Calculated properties

compound, symmetry, theory, remark, enthalpy of mixing ΔH_mix from the C2/m end members BaHfP2O8 and BaHfAs2O8 [meV/atom]
BaHfAsPO8, Cm, CAM-B3LYP, doubtful: it includes the strain energy of another functional's geometry, 5.116